{"formula": "initially bare Cu(110), after adsorbing 16.7 S per nm²", "case": "0.72 nm² cell", "xc": "r2SCAN+rVV10", "remark": "a rebuilt layer, which a real surface needn't reach; from a provisional projection", "average S–Cu ICOHP of added S bonded to 4 Cu [eV]": -2.26, "avg. S-Cu bond order from ICOBI, added S on 4 Cu": 0.34}